Relaxed structures from a DFT study of Mg on Si's site at the Si core of the basal 30° Shockley partial in SiC (P63mc)

They can include metastable forms and reference structures, such as a clean host or a free molecule. Learned potentials proposed many of the starting structures, and made any amorphous part.

The defect in the perfect supercell (C448MgSi447, charge -1, net moment 1 μB), relaxed in r2SCAN:
896
Lattice="18.6574 -20.1532 -1.5388 18.6574 20.1532 1.5388 0 0 12.3107" pbc="T T T"
Si 18.665 -20.125 -1.526
Si 17.771 -17.627 -0.002
C 17.767 -15.729 -0.001
Si 15.992 -15.113 0
Si 21.324 -15.114 -0.001
C 15.991 -13.223 0
C 21.323 -13.222 -0.001
Si 14.215 -12.595 0
Si 19.546 -12.595 -0.001
Si 24.876 -12.596 0
C 14.215 -10.7 0
C 19.546 -10.698 0
C 24.876 -10.7 0
Si 10.662 -10.078 0
Si 15.992 -10.077 0
Si 21.323 -10.077 0
Si 26.653 -10.078 0
C 10.663 -8.19 -0.001
C 15.993 -8.188 0
C 21.323 -8.188 0
C 26.653 -8.189 0.001
Si 7.11 -7.56 -0.001
Si 12.439 -7.558 0
Si 17.769 -7.557 0
Si 23.099 -7.558 0
Si 28.43 -7.558 0.002
C 7.118 -5.668 -0.003
C 12.442 -5.664 -0.001
C 17.77 -5.662 0
C 23.099 -5.663 0.001
C 28.428 -5.664 0.002
Si 5.339 -5.039 0.002
Si 10.664 -5.04 -0.001
Si 15.993 -5.039 0
Si 21.323 -5.039 0
Si 26.652 -5.04 0.002
Si 31.983 -5.039 0.003
C 5.37 -3.152 -0.022
C 10.668 -3.152 -0.002
C 15.994 -3.151 0
C 21.322 -3.151 0
C 26.65 -3.151 0.001
C 31.976 -3.15 0.003
Si 3.58 -2.533 0.014
Si 8.889 -2.521 -0.003
Si 14.217 -2.52 0
Si 19.546 -2.52 0
Si 24.875 -2.52 0.001
Si 30.203 -2.52 0.003
C 3.559 -0.625 -0.001
C 8.888 -0.625 -0.002
C 14.217 -0.625 0
C 19.546 -0.626 0
C 24.875 -0.625 0.001
C 30.204 -0.624 0.001
C 35.534 -0.617 -0.001
Si 5.327 -0.004 -0.001
Si 10.661 -0.002 -0.001
Si 15.992 -0.002 0
Si 21.322 -0.002 0
Si 26.652 -0.001 0.001
Si 31.984 -0.001 0.002
C 18.537 16.917 1.338
Si 18.662 -20.136 1.518
Si 20.432 -17.63 1.534
C 15.103 -15.737 1.539
C 20.434 -15.731 1.538
Si 18.656 -15.114 1.539
C 13.326 -13.226 1.539
C 18.657 -13.222 1.539
C 23.989 -13.224 1.54
Si 16.88 -12.594 1.539
Si 22.211 -12.595 1.538
C 11.55 -10.702 1.539
C 16.88 -10.699 1.539
C 22.211 -10.699 1.539
Si 13.327 -10.077 1.539
Si 18.658 -10.077 1.539
Si 23.988 -10.078 1.539
C 7.999 -8.192 1.539
C 13.328 -8.189 1.539
C 18.658 -8.187 1.539
C 23.988 -8.188 1.539
C 29.317 -8.19 1.54
Si 9.774 -7.559 1.538
Si 15.104 -7.558 1.539
Si 20.434 -7.557 1.539
Si 25.765 -7.558 1.54
C 9.779 -5.665 1.538
C 15.106 -5.663 1.539
C 20.434 -5.662 1.539
C 25.764 -5.663 1.54
C 31.093 -5.664 1.541
Si 8 -5.041 1.538
Si 13.328 -5.04 1.538
Si 18.658 -5.039 1.539
Si 23.987 -5.039 1.54
Si 29.318 -5.039 1.541
C 8.008 -3.153 1.537
C 13.33 -3.151 1.538
C 18.658 -3.151 1.539
C 23.986 -3.151 1.54
C 29.313 -3.151 1.541
Si 6.226 -2.525 1.536
Si 11.552 -2.521 1.538
Si 16.881 -2.52 1.539
Si 22.21 -2.52 1.539
Si 27.539 -2.52 1.54
Si 32.869 -2.519 1.545
C 6.223 -0.626 1.536
C 11.552 -0.625 1.538
C 16.881 -0.625 1.539
C 22.21 -0.625 1.539
C 27.539 -0.625 1.54
C 32.868 -0.624 1.541
C 0.881 -0.44 1.527
Si 2.646 0.015 1.532
Si 7.994 -0.003 1.537
Si 13.327 -0.002 1.538
Si 18.657 -0.002 1.539
Si 23.987 -0.001 1.54
Si 29.318 -0.001 1.54
Si 34.653 -0.003 1.544
C 2.683 1.917 1.536
C 7.998 1.888 1.538
C 13.328 1.887 1.539
C 18.658 1.886 1.539
C 23.987 1.887 1.539
C 29.317 1.888 1.54
C 34.648 1.891 1.539
Si 4.446 2.529 1.537
Si 9.772 2.517 1.538
Si 15.104 2.518 1.539
Si 20.434 2.518 1.539
Si 25.765 2.518 1.54
Si 31.096 2.518 1.54
C 4.449 4.425 1.538
C 9.774 4.413 1.539
C 15.104 4.412 1.539
C 20.434 4.411 1.539
C 25.765 4.412 1.539
C 31.095 4.414 1.539
Si 7.996 5.036 1.538
Si 13.326 5.036 1.539
Si 18.657 5.036 1.54
Si 23.988 5.036 1.539
Si 29.319 5.037 1.539
C 7.996 6.926 1.539
C 13.326 6.924 1.54
C 18.658 6.923 1.54
C 23.989 6.923 1.539
C 29.319 6.926 1.539
Si 11.549 7.556 1.539
Si 16.881 7.555 1.54
Si 22.212 7.556 1.539
Si 27.542 7.556 1.539
C 16.88 9.448 1.541
C 22.212 9.448 1.539
C 27.543 9.45 1.539
C 11.549 9.45 1.54
Si 13.326 10.074 1.54
Si 18.659 10.074 1.541
Si 23.99 10.072 1.537
C 13.325 11.962 1.541
C 18.658 11.959 1.541
C 23.994 11.954 1.535
Si 15.104 12.594 1.542
Si 20.439 12.595 1.541
C 15.101 14.488 1.541
C 20.439 14.483 1.54
Si 18.655 15.081 1.537
Si 16.85 17.644 1.537
C 18.646 -18.235 1.552
Si 17.766 -17.623 3.08
C 17.765 -15.727 3.082
Si 15.991 -15.112 3.079
Si 21.322 -15.115 3.076
C 15.99 -13.223 3.078
C 21.323 -13.224 3.078
Si 14.215 -12.595 3.078
Si 19.546 -12.594 3.077
Si 24.876 -12.596 3.078
C 14.215 -10.7 3.078
C 19.546 -10.698 3.077
C 24.877 -10.7 3.078
Si 10.662 -10.078 3.078
Si 15.992 -10.077 3.078
Si 21.323 -10.077 3.078
Si 26.653 -10.078 3.078
C 10.663 -8.19 3.078
C 15.993 -8.188 3.077
C 21.323 -8.188 3.078
C 26.653 -8.189 3.078
Si 7.11 -7.56 3.078
Si 12.439 -7.558 3.078
Si 17.769 -7.557 3.078
Si 23.099 -7.558 3.078
Si 28.43 -7.558 3.079
C 7.117 -5.667 3.079
C 12.442 -5.664 3.078
C 17.77 -5.662 3.078
C 23.099 -5.663 3.078
C 28.428 -5.664 3.079
Si 5.337 -5.04 3.073
Si 10.664 -5.04 3.077
Si 15.993 -5.039 3.078
Si 21.323 -5.039 3.078
Si 26.653 -5.04 3.079
Si 31.984 -5.039 3.081
C 5.362 -3.152 3.089
C 10.668 -3.152 3.077
C 15.994 -3.151 3.077
C 21.322 -3.151 3.078
C 26.65 -3.151 3.079
C 31.975 -3.151 3.082
Si 3.567 -2.534 3.053
Si 8.889 -2.521 3.077
Si 14.217 -2.52 3.077
Si 19.546 -2.52 3.078
Si 24.875 -2.52 3.078
Si 30.203 -2.52 3.08
C 3.554 -0.626 3.069
C 8.887 -0.625 3.076
C 14.217 -0.625 3.077
C 19.546 -0.625 3.078
C 24.875 -0.625 3.078
C 30.203 -0.625 3.079
C 35.534 -0.625 3.081
Si 5.324 -0.005 3.072
Si 10.661 -0.002 3.077
Si 15.992 -0.002 3.078
Si 21.322 -0.002 3.078
Si 26.652 -0.001 3.079
Si 31.984 -0.001 3.08
C 5.334 1.89 3.075
C 10.663 1.887 3.077
C 15.993 1.886 3.078
C 21.323 1.886 3.078
C 26.652 1.887 3.078
C 31.982 1.889 3.078
Si 7.106 2.517 3.077
Si 12.438 2.517 3.078
Si 17.769 2.518 3.078
Si 23.099 2.518 3.078
Si 28.43 2.518 3.078
Si 33.763 2.519 3.078
C 7.109 4.414 3.077
C 12.439 4.412 3.078
C 17.769 4.411 3.078
C 23.1 4.412 3.078
C 28.43 4.413 3.078
Si 5.332 5.039 3.077
Si 10.661 5.036 3.078
Si 15.992 5.036 3.078
Si 21.323 5.036 3.078
Si 26.654 5.036 3.078
Si 31.985 5.037 3.078
C 10.661 6.925 3.078
C 15.992 6.923 3.079
C 21.323 6.923 3.078
C 26.654 6.924 3.078
Si 8.884 7.556 3.078
Si 14.215 7.555 3.079
Si 19.546 7.556 3.079
Si 24.877 7.556 3.078
Si 30.207 7.557 3.078
C 14.214 9.449 3.079
C 19.547 9.447 3.079
C 24.878 9.448 3.078
C 8.884 9.452 3.078
Si 10.661 10.075 3.079
Si 15.992 10.074 3.08
Si 21.324 10.075 3.079
Si 26.654 10.074 3.078
C 15.99 11.96 3.08
C 21.327 11.958 3.079
Si 12.438 12.595 3.08
Si 17.769 12.593 3.083
Si 23.11 12.585 3.078
C 17.766 14.482 3.083
C 23.125 14.457 3.076
Si 15.994 15.116 3.081
Si 21.351 15.123 3.079
C 21.498 16.935 3.062
C 15.983 17.003 3.084
Mg 19.562 17.648 3.098
C 18.654 -18.262 4.615
Si 20.433 -17.637 4.612
C 15.101 -15.737 4.617
C 20.433 -15.737 4.615
Si 18.656 -15.112 4.616
C 13.326 -13.226 4.617
C 18.658 -13.222 4.617
C 23.988 -13.226 4.616
Si 16.881 -12.595 4.616
Si 22.211 -12.596 4.616
C 11.55 -10.702 4.617
C 16.881 -10.699 4.616
C 22.212 -10.699 4.616
Si 13.327 -10.077 4.617
Si 18.658 -10.077 4.616
Si 23.988 -10.078 4.617
C 7.999 -8.191 4.617
C 13.328 -8.189 4.616
C 18.658 -8.187 4.616
C 23.988 -8.188 4.617
C 29.317 -8.19 4.618
Si 9.774 -7.558 4.617
Si 15.104 -7.557 4.616
Si 20.434 -7.557 4.616
Si 25.764 -7.558 4.617
C 9.778 -5.664 4.617
C 15.106 -5.663 4.616
C 20.435 -5.662 4.617
C 25.763 -5.663 4.617
C 31.092 -5.664 4.619
Si 8 -5.039 4.616
Si 13.329 -5.04 4.616
Si 18.658 -5.039 4.617
Si 23.987 -5.039 4.617
Si 29.317 -5.039 4.618
C 8.01 -3.151 4.62
C 13.331 -3.151 4.616
C 18.658 -3.151 4.617
C 23.986 -3.151 4.617
C 29.313 -3.151 4.619
Si 6.23 -2.521 4.617
Si 11.553 -2.52 4.616
Si 16.882 -2.52 4.616
Si 22.21 -2.52 4.617
Si 27.539 -2.52 4.618
Si 32.857 -2.52 4.628
C 0.883 -0.625 4.61
C 6.222 -0.624 4.614
C 11.552 -0.625 4.616
C 16.881 -0.625 4.616
C 22.21 -0.625 4.617
C 27.539 -0.625 4.618
C 32.866 -0.624 4.62
Si 2.661 -0.011 4.604
Si 7.995 -0.002 4.615
Si 13.327 -0.002 4.616
Si 18.657 -0.002 4.617
Si 23.987 -0.001 4.617
Si 29.317 -0.001 4.618
Si 34.651 -0.003 4.614
C 2.664 1.887 4.613
C 7.998 1.888 4.616
C 13.328 1.887 4.616
C 18.658 1.886 4.617
C 23.987 1.887 4.617
C 29.317 1.888 4.617
C 34.646 1.891 4.619
Si 4.439 2.516 4.612
Si 9.772 2.517 4.616
Si 15.104 2.518 4.617
Si 20.434 2.518 4.617
Si 25.765 2.518 4.617
Si 31.096 2.518 4.617
C 4.442 4.415 4.615
C 9.774 4.413 4.617
C 15.104 4.412 4.617
C 20.434 4.411 4.617
C 25.765 4.412 4.617
C 31.095 4.414 4.617
Si 7.996 5.036 4.616
Si 13.326 5.036 4.617
Si 18.657 5.036 4.617
Si 23.988 5.036 4.617
Si 29.319 5.037 4.617
C 7.996 6.926 4.617
C 13.326 6.924 4.617
C 18.657 6.923 4.617
C 23.988 6.923 4.617
C 29.319 6.926 4.617
Si 11.549 7.556 4.617
Si 16.881 7.555 4.617
Si 22.212 7.556 4.617
Si 27.542 7.556 4.617
C 16.88 9.447 4.618
C 22.212 9.448 4.618
C 27.543 9.45 4.617
C 11.549 9.45 4.617
Si 13.326 10.074 4.618
Si 18.658 10.075 4.618
Si 23.99 10.072 4.619
C 13.325 11.962 4.619
C 18.657 11.958 4.621
C 23.993 11.954 4.62
Si 15.104 12.594 4.62
Si 20.435 12.601 4.617
C 15.101 14.488 4.62
C 20.434 14.488 4.614
Si 18.645 15.118 4.64
Si 16.877 17.622 4.644
C 18.554 16.933 4.761
Si 3.551 -2.521 6.143
Si 0.001 -0.003 6.146
Si 21.319 15.119 6.147
C 21.321 17.003 6.147
Si 19.526 17.622 6.149
Si 17.769 -17.634 6.152
C 17.767 -15.736 6.154
Si 15.991 -15.115 6.155
Si 21.321 -15.117 6.154
C 15.992 -13.225 6.155
C 21.323 -13.225 6.154
Si 14.215 -12.596 6.155
Si 19.547 -12.593 6.154
Si 24.876 -12.597 6.155
C 14.216 -10.7 6.155
C 19.547 -10.698 6.155
C 24.876 -10.701 6.155
Si 10.662 -10.078 6.155
Si 15.992 -10.077 6.155
Si 21.323 -10.076 6.155
Si 26.653 -10.078 6.156
C 10.664 -8.19 6.155
C 15.993 -8.188 6.155
C 21.323 -8.187 6.155
C 26.652 -8.189 6.156
Si 7.108 -7.557 6.155
Si 12.439 -7.558 6.155
Si 17.769 -7.557 6.155
Si 23.099 -7.558 6.156
Si 28.429 -7.559 6.157
C 7.11 -5.664 6.154
C 12.442 -5.663 6.155
C 17.77 -5.662 6.155
C 23.099 -5.663 6.156
C 28.427 -5.664 6.157
Si 5.33 -5.038 6.151
Si 10.664 -5.039 6.155
Si 15.993 -5.039 6.155
Si 21.323 -5.039 6.156
Si 26.652 -5.04 6.157
Si 31.979 -5.04 6.16
C 5.335 -3.15 6.153
C 10.669 -3.151 6.156
C 15.995 -3.151 6.155
C 21.322 -3.151 6.156
C 26.649 -3.151 6.156
C 31.966 -3.151 6.164
Si 8.891 -2.52 6.155
Si 14.218 -2.52 6.155
Si 19.546 -2.52 6.155
Si 24.874 -2.52 6.156
Si 30.198 -2.52 6.16
C 3.554 -0.624 6.151
C 8.888 -0.625 6.154
C 14.217 -0.625 6.155
C 19.546 -0.625 6.155
C 24.874 -0.625 6.156
C 30.202 -0.625 6.158
C 35.535 -0.625 6.157
Si 5.329 -0.003 6.151
Si 10.662 -0.002 6.154
Si 15.993 -0.002 6.155
Si 21.322 -0.002 6.156
Si 26.652 -0.001 6.156
Si 31.982 -0.001 6.156
C 5.331 1.888 6.153
C 10.663 1.887 6.155
C 15.993 1.886 6.155
C 21.323 1.886 6.156
C 26.652 1.887 6.156
C 31.98 1.889 6.157
Si 7.106 2.517 6.154
Si 12.438 2.518 6.155
Si 17.769 2.518 6.156
Si 23.099 2.518 6.156
Si 28.43 2.518 6.156
Si 33.76 2.519 6.155
C 7.108 4.414 6.155
C 12.439 4.412 6.156
C 17.769 4.411 6.156
C 23.1 4.412 6.156
C 28.429 4.413 6.156
Si 5.329 5.036 6.154
Si 10.661 5.036 6.155
Si 15.992 5.036 6.156
Si 21.323 5.036 6.156
Si 26.654 5.036 6.156
Si 31.983 5.037 6.156
C 10.661 6.925 6.156
C 15.992 6.923 6.156
C 21.323 6.923 6.156
C 26.654 6.924 6.156
Si 8.884 7.556 6.155
Si 14.214 7.555 6.156
Si 19.546 7.555 6.156
Si 24.877 7.555 6.156
Si 30.207 7.557 6.155
C 14.213 9.447 6.157
C 19.547 9.447 6.157
C 24.878 9.447 6.157
C 8.884 9.451 6.156
Si 10.661 10.075 6.156
Si 15.99 10.071 6.157
Si 21.323 10.076 6.156
Si 26.654 10.075 6.156
C 15.986 11.954 6.159
C 21.324 11.961 6.156
Si 12.438 12.595 6.157
Si 17.764 12.584 6.165
Si 23.1 12.596 6.154
C 17.755 14.457 6.175
C 23.102 14.488 6.153
Si 15.99 15.113 6.164
C 15.954 17.001 6.177
C 18.654 -18.26 7.691
Si 20.434 -17.635 7.694
C 15.101 -15.737 7.693
C 20.433 -15.736 7.693
Si 18.656 -15.111 7.691
C 13.326 -13.226 7.694
C 18.658 -13.221 7.692
C 23.988 -13.226 7.693
Si 16.881 -12.594 7.694
Si 22.211 -12.595 7.693
C 11.551 -10.702 7.694
C 16.881 -10.699 7.694
C 22.211 -10.699 7.694
Si 13.327 -10.077 7.694
Si 18.658 -10.076 7.694
Si 23.988 -10.077 7.694
C 7.998 -8.19 7.694
C 13.328 -8.189 7.694
C 18.658 -8.187 7.694
C 23.987 -8.188 7.694
C 29.316 -8.19 7.696
Si 9.774 -7.558 7.694
Si 15.104 -7.557 7.694
Si 20.434 -7.557 7.694
Si 25.764 -7.558 7.695
C 9.776 -5.664 7.693
C 15.106 -5.663 7.694
C 20.435 -5.662 7.694
C 25.763 -5.663 7.695
C 31.089 -5.666 7.697
Si 7.997 -5.039 7.693
Si 13.329 -5.04 7.694
Si 18.658 -5.039 7.694
Si 23.987 -5.039 7.695
Si 29.315 -5.04 7.697
C 8.002 -3.151 7.692
C 13.332 -3.151 7.693
C 18.658 -3.151 7.694
C 23.986 -3.151 7.695
C 29.308 -3.151 7.697
Si 6.22 -2.52 7.69
Si 11.555 -2.52 7.693
Si 16.882 -2.52 7.694
Si 22.21 -2.52 7.695
Si 27.536 -2.52 7.696
Si 32.866 -2.52 7.697
C 0.888 -0.622 7.692
C 6.222 -0.624 7.691
C 11.553 -0.625 7.693
C 16.881 -0.625 7.694
C 22.21 -0.625 7.695
C 27.538 -0.625 7.695
C 32.869 -0.625 7.696
Si 2.666 -0.002 7.69
Si 7.996 -0.002 7.692
Si 13.328 -0.002 7.694
Si 18.657 -0.002 7.694
Si 23.987 -0.002 7.695
Si 29.316 -0.001 7.695
Si 34.65 -0.002 7.693
C 2.665 1.889 7.692
C 7.997 1.888 7.693
C 13.328 1.887 7.694
C 18.658 1.886 7.694
C 23.987 1.886 7.695
C 29.316 1.888 7.695
C 34.647 1.89 7.694
Si 4.441 2.517 7.692
Si 9.772 2.518 7.693
Si 15.104 2.518 7.694
Si 20.434 2.518 7.695
Si 25.765 2.518 7.695
Si 31.094 2.519 7.694
C 4.442 4.415 7.693
C 9.773 4.413 7.694
C 15.104 4.412 7.695
C 20.434 4.411 7.695
C 25.765 4.412 7.695
C 31.093 4.414 7.694
Si 7.995 5.036 7.694
Si 13.326 5.036 7.695
Si 18.657 5.036 7.695
Si 23.988 5.036 7.695
Si 29.318 5.037 7.694
C 7.996 6.926 7.694
C 13.326 6.923 7.695
C 18.658 6.922 7.695
C 23.988 6.923 7.695
C 29.318 6.926 7.694
Si 11.549 7.556 7.695
Si 16.881 7.554 7.695
Si 22.212 7.556 7.695
Si 27.542 7.557 7.694
C 11.549 9.45 7.695
C 16.88 9.447 7.696
C 22.212 9.449 7.695
C 27.543 9.45 7.695
Si 13.326 10.074 7.695
Si 18.659 10.071 7.697
Si 23.989 10.076 7.694
C 13.323 11.961 7.697
C 18.659 11.953 7.7
C 23.99 11.963 7.694
Si 15.102 12.592 7.697
Si 20.434 12.596 7.694
C 15.095 14.485 7.701
C 20.433 14.488 7.694
Si 18.653 15.111 7.696
C 18.652 17 7.717
Si 16.875 17.63 7.697
Si 17.765 -17.619 9.226
C 17.764 -15.724 9.225
Si 15.99 -15.111 9.231
Si 21.322 -15.114 9.232
C 15.99 -13.222 9.232
C 21.323 -13.223 9.231
Si 14.214 -12.594 9.233
Si 19.546 -12.594 9.232
Si 24.876 -12.596 9.232
C 14.215 -10.699 9.233
C 19.546 -10.698 9.232
C 24.876 -10.7 9.233
Si 10.662 -10.078 9.233
Si 15.992 -10.077 9.233
Si 21.323 -10.077 9.233
Si 26.653 -10.078 9.233
C 10.664 -8.19 9.232
C 15.993 -8.188 9.233
C 21.323 -8.188 9.233
C 26.652 -8.189 9.234
Si 7.108 -7.558 9.233
Si 12.439 -7.558 9.232
Si 17.769 -7.557 9.233
Si 23.099 -7.558 9.233
Si 28.429 -7.559 9.235
C 7.111 -5.664 9.232
C 12.442 -5.663 9.232
C 17.77 -5.663 9.233
C 23.099 -5.663 9.234
C 28.427 -5.664 9.236
Si 5.331 -5.038 9.233
Si 10.665 -5.039 9.232
Si 15.993 -5.039 9.233
Si 21.323 -5.039 9.233
Si 26.651 -5.04 9.235
Si 31.979 -5.04 9.235
C 5.338 -3.151 9.229
C 10.67 -3.151 9.23
C 15.995 -3.151 9.233
C 21.322 -3.151 9.233
C 26.649 -3.151 9.235
C 31.971 -3.152 9.233
Si 3.559 -2.519 9.232
Si 8.892 -2.52 9.228
Si 14.217 -2.52 9.233
Si 19.546 -2.52 9.233
Si 24.874 -2.52 9.234
Si 30.199 -2.52 9.234
C 3.556 -0.623 9.23
C 8.889 -0.625 9.23
C 14.217 -0.625 9.233
C 19.546 -0.626 9.233
C 24.874 -0.625 9.234
C 30.202 -0.625 9.234
C 35.536 -0.623 9.234
Si 0.001 0.002 9.233
Si 5.332 -0.002 9.231
Si 10.662 -0.002 9.232
Si 15.993 -0.002 9.233
Si 21.322 -0.002 9.233
Si 26.652 -0.001 9.234
Si 31.982 0 9.233
C 5.331 1.889 9.231
C 10.663 1.887 9.232
C 15.993 1.886 9.233
C 21.323 1.886 9.233
C 26.652 1.887 9.234
C 31.98 1.889 9.233
Si 7.106 2.517 9.232
Si 12.438 2.518 9.233
Si 17.769 2.518 9.233
Si 23.1 2.518 9.234
Si 28.43 2.519 9.234
Si 33.759 2.52 9.232
C 7.108 4.414 9.232
C 12.439 4.412 9.233
C 17.769 4.411 9.234
C 23.1 4.411 9.233
C 28.429 4.413 9.234
Si 5.33 5.036 9.232
Si 10.661 5.036 9.233
Si 15.992 5.035 9.234
Si 21.323 5.036 9.233
Si 26.653 5.037 9.233
Si 31.983 5.038 9.233
C 10.661 6.925 9.233
C 15.992 6.923 9.234
C 21.324 6.923 9.234
C 26.653 6.925 9.233
Si 8.884 7.556 9.233
Si 14.215 7.555 9.234
Si 19.547 7.554 9.234
Si 24.877 7.557 9.233
Si 30.207 7.557 9.233
C 14.214 9.449 9.234
C 19.548 9.445 9.235
C 24.878 9.45 9.233
C 8.884 9.451 9.233
Si 10.66 10.074 9.234
Si 15.992 10.073 9.234
Si 21.324 10.075 9.234
Si 26.654 10.075 9.233
C 15.99 11.959 9.236
C 21.324 11.962 9.234
Si 12.436 12.594 9.235
Si 17.769 12.591 9.235
Si 23.1 12.596 9.233
C 17.765 14.483 9.237
C 23.101 14.489 9.232
Si 15.989 15.112 9.236
Si 21.321 15.116 9.23
C 15.983 17 9.238
C 21.327 17.004 9.23
Si 19.549 17.637 9.229
C 18.644 -18.229 10.75
Si 20.432 -17.628 10.772
C 15.103 -15.736 10.771
C 20.434 -15.729 10.769
Si 18.656 -15.113 10.769
C 13.326 -13.226 10.772
C 18.657 -13.222 10.771
C 23.989 -13.223 10.77
Si 16.88 -12.594 10.771
Si 22.211 -12.595 10.771
C 11.55 -10.702 10.772
C 16.88 -10.698 10.772
C 22.211 -10.699 10.771
Si 13.327 -10.077 10.772
Si 18.658 -10.077 10.772
Si 23.988 -10.077 10.772
C 7.999 -8.191 10.77
C 13.328 -8.188 10.771
C 18.658 -8.187 10.772
C 23.987 -8.188 10.772
C 29.317 -8.19 10.773
Si 9.775 -7.558 10.771
Si 15.104 -7.557 10.772
Si 20.434 -7.558 10.772
Si 25.764 -7.558 10.773
C 9.779 -5.665 10.77
C 15.106 -5.663 10.771
C 20.435 -5.662 10.772
C 25.763 -5.663 10.773
C 31.092 -5.664 10.775
Si 8.001 -5.039 10.77
Si 13.329 -5.04 10.771
Si 18.658 -5.039 10.772
Si 23.987 -5.039 10.773
Si 29.317 -5.04 10.774
C 8.013 -3.151 10.763
C 13.331 -3.151 10.771
C 18.658 -3.151 10.772
C 23.986 -3.151 10.773
C 29.313 -3.151 10.774
Si 6.236 -2.521 10.764
Si 11.553 -2.52 10.77
Si 16.881 -2.52 10.772
Si 22.21 -2.52 10.773
Si 27.539 -2.52 10.774
Si 32.856 -2.517 10.77
C 0.888 -0.616 10.77
C 6.225 -0.624 10.768
C 11.552 -0.625 10.771
C 16.881 -0.625 10.772
C 22.21 -0.625 10.772
C 27.539 -0.625 10.773
C 32.867 -0.623 10.772
Si 2.669 -0.004 10.777
Si 7.997 -0.002 10.77
Si 13.327 -0.002 10.771
Si 18.657 -0.002 10.772
Si 23.987 -0.002 10.773
Si 29.317 -0.001 10.773
Si 34.65 0.002 10.774
C 2.665 1.891 10.771
C 7.999 1.888 10.77
C 13.328 1.887 10.772
C 18.658 1.886 10.772
C 23.987 1.887 10.773
C 29.317 1.888 10.773
C 34.645 1.893 10.769
Si 4.441 2.518 10.772
Si 9.773 2.518 10.771
Si 15.104 2.518 10.772
Si 20.434 2.518 10.772
Si 25.765 2.518 10.773
Si 31.096 2.519 10.773
C 4.443 4.416 10.771
C 9.774 4.413 10.771
C 15.104 4.412 10.772
C 20.434 4.411 10.772
C 25.765 4.412 10.772
C 31.095 4.414 10.772
Si 7.996 5.036 10.771
Si 13.326 5.036 10.772
Si 18.657 5.035 10.773
Si 23.988 5.036 10.772
Si 29.319 5.037 10.772
C 7.996 6.926 10.771
C 13.326 6.924 10.773
C 18.658 6.922 10.773
C 23.988 6.923 10.772
C 29.319 6.926 10.772
Si 11.549 7.556 10.772
Si 16.881 7.554 10.773
Si 22.212 7.556 10.772
Si 27.542 7.556 10.772
C 16.881 9.447 10.773
C 22.212 9.449 10.772
C 11.549 9.45 10.773
C 27.543 9.45 10.771
Si 13.326 10.074 10.773
Si 18.659 10.071 10.773
Si 23.989 10.075 10.772
C 13.324 11.961 10.774
C 18.659 11.955 10.772
C 23.99 11.963 10.771
Si 15.102 12.592 10.773
Si 20.436 12.595 10.773
C 15.096 14.486 10.773
C 20.435 14.488 10.772
Si 18.657 15.11 10.772
C 18.653 17 10.758
Si 16.876 17.635 10.773
C 5.335 1.891 12.309
C 10.663 1.887 12.31
C 15.993 1.886 12.311
C 21.323 1.886 12.311
C 26.652 1.887 12.311
C 31.982 1.889 12.311
Si 7.107 2.518 12.309
Si 12.438 2.517 12.31
Si 17.769 2.518 12.311
Si 23.099 2.518 12.311
Si 28.43 2.518 12.312
Si 33.763 2.519 12.311
C 7.11 4.415 12.309
C 12.439 4.412 12.311
C 17.769 4.411 12.311
C 23.1 4.412 12.311
C 28.43 4.413 12.311
Si 5.332 5.04 12.309
Si 10.661 5.036 12.311
Si 15.992 5.036 12.311
Si 21.323 5.036 12.311
Si 26.654 5.036 12.311
Si 31.985 5.037 12.311
C 10.661 6.925 12.311
C 15.992 6.923 12.312
C 21.323 6.923 12.311
C 26.654 6.924 12.311
Si 8.884 7.556 12.311
Si 14.214 7.555 12.312
Si 19.546 7.555 12.312
Si 24.877 7.555 12.31
Si 30.207 7.557 12.311
C 14.213 9.448 12.312
C 19.547 9.447 12.312
C 24.879 9.447 12.309
C 8.884 9.451 12.311
Si 10.661 10.075 12.312
Si 15.991 10.071 12.312
Si 21.324 10.075 12.312
Si 26.654 10.075 12.31
C 15.988 11.956 12.313
C 21.325 11.96 12.311
Si 12.438 12.595 12.313
Si 17.767 12.58 12.309
Si 23.101 12.595 12.312
C 17.757 14.465 12.298
C 23.103 14.488 12.311
Si 15.987 15.111 12.311
Si 21.323 15.117 12.314
C 15.965 17 12.298
C 21.332 17.004 12.308
Si 19.56 17.646 12.293
